{"formula": "titanium diphosphide (210)", "sg": "Pnma", "case": "terminated by Ti over P", "xc": "r²SCAN", "out-of-plane displacement of outer titanium atoms (positive away from the slab centre) [Å]": -0.30}
{"formula": "UHBrCl", "sg": "R3m", "xc": "r2SCAN+rVV10", "vertical distance between the top and bottom atoms of a layer [Å]": 3.76, "strain ε of the layer when freed from the bulk [%]": 0.0, "d_interlayer (bulk) [Å]": 6.74, "shortest interatomic distance between layers [Å]": 3.76}